| formula | symmetry | system | functional | remark | result |
|---|---|---|---|---|---|
| hexagonal SrCd$_2$ | P6/mmm | - | r2SCAN+rVV10 | - | density 5.99 g/cc; E$_{coh}$ per atom 1.88 eV atom⁻¹; total density of states (TDOS) at E$_F$ 0.688 per eV per atom |
| tetragonal NbIr$_2$ | I4$_1$/amd | neutral Ir vacancy (VIr), Ir-rich regime | r2SCAN | - | ΔE$_f$ 2.56 eV |
| Zr4Ga2S | Pbam | (111) surface | RPBE | - | RPBE adsorption energy of N -2.78 eV |
| cubic CoPt$_3$(111) surface | Pm$\bar{3}$m | - | RPA, on RPBE's structures | - | RPA adsorption energy of H -0.49 eV |
| tetragonal MgGa$_2$SiN$_4$(110) surface | I$\bar{4}$2m | - | band alignment in G0W0 (on r2SCAN's bands) | from the mean of two faces 0.9 eV apart | G₀W₀ ionization energy (IE) of the lowest-energy facet 7.28 eV; G0W0 electron affinity of the most stable surface 2.60 eV |
| cubic Fe$_9$Co$_7$(110) surface | Pm$\bar{3}$m | - | RPBE | - | RPBE adsorption energy of H -0.48 eV |
| orthorhombic La$_3$Cu$_4$Sb$_4$(001) surface | Immm | - | r2SCAN | - | work function Φ 2.61 eV |
| CuPt-ordered GaAs$_{0.5}$P$_{0.5}$ | - | - | r2SCAN | - | compression modulus 80 GPa |
| tetragonal Ti$_5$GeSi$_2$ | I4/mcm | - | r2SCAN | - | total magnetic moment per atom 0.00 Bohr magnetons per atom |
| orthorhombic BiMg$_2$O$_2$(AsO$_4$) | Cmcm | - | DD-r2SCANH with spin-orbit coupling | - | offset of the lowest direct gap above the band gap computed with DD-r²SCANH 0.00 eV |
| tetragonal ThAl$_{12}$ | I4/mmm | - | r2SCAN | - | formation energy of the most stable exchange antisite pair 2.93 eV |
| orthorhombic Y$_2$In(100) surface | Pnma | - | r2SCAN | - | surface energy per unit area 1.10 J m-2 |
| YPtAl | Pnma | (112) surface | r2SCAN | - | work function Φ 3.81 eV |
| triclinic CuTiF$_6$ (copper(II) hexafluorotitanate) | P$\bar{1}$ | - | HSE06 | the magnetic order is undecided | total magnetic moment per atom 0.00 Bohr magnetons per atom |
| orthorhombic Ag$_2$SiS$_3$ | Cmc2$_1$ | - | r2SCAN+rVV10 | - | formation enthalpy -0.45 eV atom⁻¹ |
| hexagonal Pr$_2$Zn$_2$I | P$\bar{6}$m2 | - | r2SCAN | 4f moments left out | total magnetic moment per atom 0.00 Bohr magnetons per atom |